First-principles data

Mn6ZnBi6 [P-62m]
functional: DFT-r2SCAN
magnetic moment: 1.86 μ_B/atom